First-principles data

Formula & Symmetry & Case & Method & Remark & Result \\
\hline
GaYF$_{6}$(001) surface & Fm$\bar{3}$m & 12.2 Å film & HISS & - & theoretical energy gap 8.45 eV \\
BaH$_{2}$TeO$_{2}$F$_{4}$ & Pmn2$_{1}$ & tellurium-site bismuth, 1 in 4 & r2SCAN+D3(BJ) & doubtful: it includes the strain energy of another functional's geometry & ΔE$_{sub}$ 0.61 eV \\
CuZr$_{8}$(100) surface & I4/mmm & 18.9 Å film & HSE & - & theoretical energy gap 0.00 eV \\
Sc4SiGe3 & Cm & - & GGA-PBEsol & - & formation enthalpy -0.90 eV atom⁻¹ \\
ReMo$_{4}$S$_{9}$Te & Cm & two-dimensional (2D) nanosheet, 2 layers & HSE06+D3(BJ) & doubtful: this k-mesh is coarse for a metal & work function φ 3.96 eV \\
Cu$_{2}$La$_{2}$P$_{3}$ & P$\bar{1}$ & phosphorus-site antimony (8-fold site), 1 in 12 & PET-OMAD-S (machine-learned potential) & - & ΔE$_{sub}$ 1.00 eV \\
BiAsTe$_{3}$ & P2$_{1}$/m & - & GGA-PBEsol & - & B$_{0}$ 28 GPa \\
ZnCaGe(11$\bar{2}$0) surface & P$\bar{6}$m2 & 6.3 Å film & MACE-MPA-0 (machine-learned potential) & - & surface energy per unit area 0.95 J m⁻² \\
delta-MoN & P6$_{3}$mc & molybdenum-site silver (site 1 of 2), 1 in 16 & OFR2 & - & ΔE$_{sub}$ 4.08 eV \\
SnMg$_{6}$O$_{8}$ & Fm$\bar{3}$m & oxygen-site sulfur (6-fold site), 12.5% S & HSE & - & theoretical widest band gap in the vicinity of the Fermi level 4.530 eV; theoretical E$_{LUMO}$ − E$_{HOMO}$ 4.530 eV \\
Zr8N2O3 & C2/m & (110) surface, 5.5 Å film & GGA-PBEsol & - & surface energy per unit area 2.05 J m⁻² \\
Bi$_{2}$FeZr$_{6}$ & P31m & neutral zirconium-on-bismuth antisite defect, 27-atom cell, from the pure elements & BEEF-vdW & doubtful: it includes the strain energy of another functional's geometry & energy of formation 1.66 eV \\
AuLaO(11$\bar{2}$0) surface & R$\bar{3}$m & 4.1 Å film & GGA-PBEsol & - & surface energy per unit area 0.73 J m⁻² \\
Bi$_{2}$PdY & P4/nmm & - & vdW-DF3-opt2 & - & density of states within about 0.2 eV of the Fermi energy 0.553 states/eV per atom \\
Ni$_{3}$Pt$_{2}$Fe$_{4}$Mn & P4mm & - & r2SCAN+rVV10 & - & density of states within about 0.4 eV of the Fermi energy 0.665 states/eV per atom; near-E$_{F}$ spin polarization -57.57 %; largest single-site spin moment (m$_{max}$) 3.711 μ_B \\
AgC6F5 & Cmcm & B substituting for C (site 1 of 4), 4.17% B & ωB97X & - & theoretical E$_{LUMO}$ − E$_{HOMO}$ 6.027 eV; net spin magnetization integrated over the cell 1 μ_B; largest single-site spin moment (m$_{max}$) 0.215 μ_B \\